r2SCAN+rVV10 run on o-ZrO2 (Pca2₁, polar), (101) film, 0% epitaxial strain finished: volume per cation = 33.89 Å3, mean polar shift of the anions from ideal fluorite positions = 0.289 Å, half the trace of the in-plane stress tensor (tensile positive) = 0.0 GPa
r2SCAN+rVV10 run on polar orthorhombic (Pca21) ZrO2 with Pb on 3.12% of the cation sites and compensating vacancies on 1.56% of the O sites, fully relaxed, single Zr31PbO63 SQS finished: volume per cation = 34.08 Å3, mean polar shift of the anions from ideal fluorite positions = 0.286 Å
r2SCAN+rVV10 run on w-AlN with 12.5% Si and 4.17% compensating vacancies on the cation sublattice, fully relaxed, single Al40Si6N48 SQS finished: volume per cation = 20.42 Å3, c/a lattice parameter ratio = 1.602, internal parameter u averaged over the cell = 0.3822
r2SCAN+rVV10 run on polar orthorhombic (Pca21) ZrO2 with Y on 6.25% of the cation sites and compensating vacancies on 1.56% of the O sites, (001) film at +1% biaxial strain, one quasi-random Zr30Y2O63 cell, lowest unconstrained path found for polarization reversal in 32 formula units finished: VTS per cation = 34.93 Å3, calculated Eg (at the transition state) = 4.03 eV